Within HSE06, Bi4GeSe7 (space group P-3m1) is found to have a computed band gap of 0.90 eV. monoclinic Bi3Mo4O16 (space group #9) was studied in r2SCAN, where its computed band gap equals 0.00 eV. Within r2SCAN, hexagonal Hf3S4 (space group #176) is found to have a computed band gap of 0.00 eV. Within r2SCAN+rVV10, Sn3GeS8 (space group P2/m) is found to have a net magnetization of 0.00 Bohr magnetons per atom. Within r2SCAN+rVV10, monoclinic ScHfO3F(100) (space group #14) is found to have an ionization potential (IP) of 7.13 eV. The (10-10) surface of Hf2S (space group P63/mmc) was studied in r2SCAN+rVV10, where its surface formation energy equals 1.45 J m⁻². Within a learned potential, on slabs that it relaxed and DFT didn't, triclinic Cs2Mg2PtTiSb2O12 (space group #2) is found to have an average surface energy of the equilibrium crystal shape from slabs relaxed with a machine-learned potential rather than DFT of 0.79 J m⁻², a Wulff area fraction of the main facet family from slabs relaxed with a machine-learning potential but not with DFT of 22 %, an equilibrium morphology flatness from MLFF-optimised slabs without DFT re-optimisation of 1.04, an elongation of the Wulff construction from slabs optimized with a machine learning interatomic potential but not with DFT of 1.97 and an equilibrium morphology sphericity (slabs optimised by ML potential, not by DFT) of 0.87. Within r2SCAN, triclinic Cs4Cd6S9 (space group #2) is found to have an atomic volume of 30.0 Å³/atom.